Simulation summary

cubic F6RhYb (space group #225); DFT-r2SCAN; EFG Vzz (Rh): 0.86 ×10²¹ V/m²; (Vxx − Vyy)/Vzz at the Rh site: 0.00; EFG Vzz (F): 15.9 ×10²¹ V/m²; (Vxx − Vyy)/Vzz at the F site: 0.03
Y4Bi2TeSe (space group P2/m); r²SCAN+rVV10; CIELAB lightness L*: 63; color coordinate a*: 1; CIE b*: -6; CIELAB chroma C*: 6
MgHfPt4Zn2 (space group P4/mmm); DFT-r2SCAN; cell volume per atom: 16 Å3/atom
La3Al2CrO9 (space group P-3m1); r²SCAN+U; Al–O nearest-neighbor distance: 1.88 angstrom; Cr–O nearest-neighbor distance: 1.95 angstrom; La–O nearest-neighbor distance: 2.69 angstrom
PmPuO4 (space group R-3m); r²SCAN+U; Pu–O nearest-neighbor distance: 2.12 angstrom; Pm–O nearest-neighbor distance: 2.42 angstrom
Y5Pd4Au (space group P4/mmm); DFT-r2SCAN; volume-normalized absorption cross section of a small nanosphere in water (400–700 nm): 34 μm²/μm³; volume-normalized absorption cross section of a small nanosphere in water (700–1350 nm): 7.5 μm²/μm³
orthorhombic AuBaTe3Y (space group #62); r²SCAN+rVV10 shifted to the HSE06 gap; na(589 nm): 3.56; refractive index along the b axis at 589 nm: 3.46; refractive index along the c axis at 589 nm: 3.47
Sc5Ir2 (space group C2/c); DFT-r2SCAN; mean Bader atomic volume of scandium: 14.1 Å^3; mean Bader atomic volume of iridium: 38.9 Å^3